Calculated properties

Y3Ni2Cu [#123]; HSE06; formation energy from the elements: -0.33 eV per atom